First-principles data

Formula, Symmetry, Theory, Remark, Magnetization M [Bohr magnetons per atom]
La2MgSnO6, P21/c, PBE0, -, 0.0
triclinic Bi3Sb3F22, "P1, no. 1", HSE, -, 0.0
monoclinic FeMgSi2Te2, "C2/m, no. 12", r²SCAN, the magnetic order is undecided, 0.0
orthorhombic Sc3C2, "Fddd, no. 70", GGA-PBEsol, -, 0.2
monoclinic SrSiP2, "C2/c, no. 15", r²SCAN, -, 0.0
MoGeSi, P4/nmm, r²SCAN, -, 0.0
orthorhombic SnPtCa, "Pnma, no. 62", r²SCAN, -, 0.0
rhombohedral ZrHfMg2O6, "R3, no. 146", HSE, -, 0.0
monoclinic GaCH3Te, "C2, no. 5", r2SCAN+rVV10, -, 0.0
monoclinic Sm2O5C, "C2/c, no. 15", r²SCAN, 4f moments left out, 0.0
Li3Bi3Te2O12, Ia-3d, r²SCAN, -, 0.0
tetragonal AlZn3CuPt9Ni2, "P4/mmm, no. 123", r²SCAN, -, 0.0
monoclinic Ta2Pb2Sr7N6, "C2, no. 5", r2SCAN+rVV10, -, 0.0
rhombohedral Ti2LaNaO6, "R32, no. 155", HSE, -, 0.0
cubic LaCs3F6, "Ia-3, no. 206", r2SCAN+rVV10, -, 0.0
tetragonal Ir4Ni2Sr2KGe2Si2As2, "I4/mmm, no. 139", r²SCAN, -, 0.0
rhombohedral Zr8Cu3N8S6, "R-3m, no. 166", r²SCAN, -, 0.0
Bi(HSeO3)(SeO3), Cc, r2SCAN+rVV10, -, 0.0
monoclinic In2SiO5, "C2/c, no. 15", HSE, -, 0.0
orthorhombic Cs4SO4Te, "Pmc2_1, no. 26", HSE, -, 0.0
orthorhombic Mg2CaTe3, "Pnnm, no. 58", r2SCAN+rVV10, -, 0.0
orthorhombic PoO4Te, "P2_12_12_1, no. 19", r2SCAN+rVV10, -, 0.0
monoclinic B13C4N13, "Cc, no. 9", r2SCAN+rVV10, -, 0.0
triclinic Hf2ON2, "P1, no. 1", r²SCAN, -, 0.0